Calculated properties

HSE predicts that W replacing Pb in B1 PbSe has a nearest-neighbor W-Se distance (charge state +1) of 2.63 angstrom and a W off-site displacement, q = +1 of 0.05 angstrom. r²SCAN predicts that W replacing Zn in MgZn₇Se₈ (space group F4̄3m) (an ordered alloy, on the 4b site with 4 Se neighbours at a mean 2.47 Å) (remark: this charge state isn't settled) has a nearest-neighbor W-Se distance (charge state +1) of 2.49 angstrom and a W off-site displacement, q = +1 of 0.14 angstrom.